Computed values

ordered Ga0.125Al0.875As (space group #12)
functional: PET-OMAD-S (machine-learned potential)
mean atomic volume: 18.2 Å³/atom